reaction TiBr* + H* → Ti* + HBr* on Si-terminated C54-TiSi2(111)
functional: harmonic transition-state theory on r²SCAN+rVV10//rev-vdW-DF2
remark: the same calculation in rev-vdW-DF2 missed its lab check on barriers
log10 of the forward rate constant in s⁻¹ (200 °C, per site at unit coverages): -10.5
log10 of the forward rate constant in s⁻¹ (300 °C, per site at unit coverages): -6.3
log10 of the forward rate constant in s⁻¹ (400 °C, per site at unit coverages): -3.4
log10 of the backward rate constant in s⁻¹ (300 °C, per site at unit coverages): 12.6

interstitial O at the asymmetric 52.2° grain boundary (3 -4 0)/(2 -11 10) (Σ75) in bcc Mo, site ranked 88 of 142 from the most stable by a learned potential, 0.67 solute atoms per nm²
functional: r²SCAN
remark: not checked against measurements
segregation energy from its most stable site in bulk Mo (negative if bound): -0.99 eV

h-BN, B antisite on the N site, at the measured lattice, charge 0, atom: B with 3 N at 1.45 to 1.47 Å, 2.9 Å from the defect
functional: PBEsol ΔSCF on r²SCAN geometries
remark: such values missed their lab check, which had only other elements
core-level B 1s binding-energy shift (relative to the perfect crystal): 0.07 eV

transition state in the aqueous oxidation of the Ge-Ge bond of GeH(SiH3)2-GeH3 (a cluster model of SiGe) by peracetic acid, 3 further explicit waters, etchant at 1 mol/L, one-step oxidation; at this point: 2 Ge-O bonds form, Ge-Ge breaks and O-O breaks
functional: ωB97M-V/SMD//B3LYP-D4
remark: probably too high, as this functional overestimates saddles with a long O-O bond
Ge-Ge Wiberg bond order (bond to the leaving group): 0.71
intrinsic atomic orbital charge on the central Ge: -0.01 e
intrinsic atomic orbital charge on the leaving Ge: 0.40 e
Ge-O Wiberg bond order (forming bond): 0.19

ionization of C8H5O4⁻ to its conjugate base C8H4O4²⁻ and H⁺ in aqueous solution, ligand, in any protonation state: phthalate
functional: r²SCAN-D4/SMD//B3LYP-D4 with no outer waters and a literature proton hydration energy
remark: the same calculation in ωB97M-V/SMD missed its lab check; the method's mean absolute error on like measurements is 3.4 log units
pKa at 25 °C: 7.1

gaseous [W(OH)5]2
functional: ωB97M(2)//PBE0-D3(BJ)
remark: a ground state's spin is unsure
energy of the broken-symmetry singlet relative to the triplet: -0.1 kJ/mol

corundum (Al2O3), F-on-O substitution complexed with a vacancy on the O sublattice, ground-state structure at each charge state q
functional: r²SCAN
remark: not checked against measurements
lowest principal value of the elastic dipole (positive if it expands the crystal) (charge -1, Fermi level at the valence band top): 5.3 eV
middle principal value of the elastic dipole (positive if it expands the crystal) (charge -1, Fermi level at the valence band top): 10.4 eV
highest principal value of the elastic dipole (positive if it expands the crystal) (charge -1, Fermi level at the valence band top): 25.0 eV

atomic Cl adsorbed on clean Al(111), surface concentration 0.91E14 cm-2
functional: rev-vdW-DF2
remark: the same calculation in r2SCAN+rVV10 missed its lab check
adsorption energy (negative if bound): -3.66 eV
adsorption energy (against half a free Cl2 molecule): -2.24 eV

B2H6 adsorbate on a fluorinated m-ZrO2(-111) slab, 18.0 F atoms/nm², non-dissociative adsorption, θ = 0.75 nm⁻²
functional: rev-vdW-DF2//r²SCAN+rVV10
remark: not checked against measurements; the surface is metastable, as it has a lower form
adsorption energy (negative if bound): -0.30 eV

4H-SiC in P6_3mc, As-on-Si substitution complexed with a vacancy on the C sublattice, 4H polytype, charge 0, spin 1/2, on the hexagonal site of Si and the quasi-cubic site of C, about Cs symmetry, nucleus: Si with 4 C at 1.88 to 1.89 Å, 3.05 Å from the atom with the most spin
functional: DD-PBE0 on HSE06 geometries
net spin on the atom (in its Voronoi cell): 0.017 electrons

amorphous multicomponent oxide with In, Ga and Zn cations in a mole ratio of 1:1:4, O atom (neighbours Zn at 1.90 Å (which has 3 O), Zn at 2.00 Å (4 O), Zn at 2.03 Å (5 O), Zn at 2.06 Å (4 O); 2.94 Å from the defect) at an O vacancy (charge +1; the missing O was bonded to 4 Zn; nearest metals Zn at 1.8 Å, Zn at 1.9 Å, Zn at 2.0 Å, Zn at 2.3 Å and Ga at 3.5 Å)
functional: HSE06 on r²SCAN geometries
remark: not checked against measurements; a learned potential made the glass; this form is never the stable one in HSE06
isotropic ¹⁷O hyperfine coupling: -11.3 MHz
principal ¹⁷O hyperfine value (smallest in size): -1.6 MHz
principal ¹⁷O hyperfine value (middle in size): -1.7 MHz
principal ¹⁷O hyperfine value (largest in size): -30.5 MHz

amorphous In-Ga-O with In:Ga = 1:5, Ga atom (bonded to 4 O; to 5 O without the defect; 2.22 Å from the defect) at an O vacancy holding one H (charge +1; as H on metal; the missing O was bonded to 3 Ga; nearest metals Ga at 2.0 Å, Ga at 2.2 Å, Ga at 2.7 Å, Ga at 3.0 Å and Ga at 3.3 Å)
functional: LAK on r²SCAN geometries
remark: such values missed their lab check; a learned potential made the glass; includes a lasting rearrangement of the glass
quadrupole coupling C_Q of ⁷¹Ga: -25.2 MHz